Computed values

Compound, Symmetry, System, Theory, Remark, Result, experimental value
Sr7In3O2, P2/m, "Sn substituting for In (next to 2 In and 10 Sr), 1 in 6", MS-B86bl, doubtful: it includes the strain energy of another functional's geometry, ΔE_sub -0.5 eV, -
ordered In0.5Ga0.125Al0.375Sb, Cm, -, TM, doubtful: it includes the strain energy of another functional's geometry, ΔH_f 0.0 eV atom⁻¹, -
ScAuSn(10-10) slab, P6_3mc, 15.7 Å thick layer, HSEsol, -, calculated electronic band gap 0.0 eV, -
HfTaNbC3, P4mm, -, MS-PBEl, -, "near-Fermi-level density of states (DOS, window half-width ≈ 0.4 eV) 0.293 states/eV per atom", -
Ti2Rh, Cmcm, -, DFT (r2SCAN), -, a 3.112 Å; unit-cell edge length b 13.36 Å; cell length c 4.390 Å; crystallographic density D_x 7.227 g/cm3; nearest-neighbor distance averaged over all atoms 2.674 Å; shortest interatomic distance 2.674 Å, Ti2Rh (phase not stated): density = 6.76 g/cm³
EuPtGe3(100) slab, I4mm, 4.4 Å thick layer, DFT (PBEsol), -, nearest-neighbor distance averaged over all atoms 2.628 Å; distance between the top and bottom atomic planes of the slab 2.985 Å; shortest interatomic distance 2.480 Å, -
Co2AuCuSn4, P-3m1, -, SevenNet-0 (machine-learned potential), -, ΔH_f -0.1 eV atom⁻¹, -
Ti5TaAl6, Cmmm, "Zr_Ti (next to 8 Al, 1 Ta and 3 Ti), 1/15 substitution", hybrid DFT (HSE06), -, "near-Fermi-level density of states (DOS, window half-width ≈ 0.4 eV) 0.506 states/eV per atom", -
CsCl-type NiMn, -, "Zn_Ni, 1/16 substitution", DFT (PBEsol), -, "near-Fermi-level density of states (DOS, window half-width ≈ 0.4 eV) 0.784 states/eV per atom; spin polarisation of the electronic states near the Fermi level -42.30 %; net magnetic moment of the simulation cell (spin only) 67.27 μB; highest spin moment of any atom 3.421 μB", -
ZnSiO3, Pnma, "In_Si, 12.5% In substitution", DFT (PBEsol), -, calculated largest spacing between adjacent energy levels near the Fermi level 3.356 eV; calculated HOMO-LUMO energy gap ΔE_HL 0.000 eV, -
InGa5P3As3, Pmm2, "neutral V_P (next to 3 Ga and 1 In), 24-atom host supercell, chemical potentials taken from the elemental phases", DFT (LDA), doubtful: it includes the strain energy of another functional's geometry, E_f 3.0 eV, -
VNi5, Cmmm, -, r2SCAN+rVV10, -, volume 11 Å³ per atom, -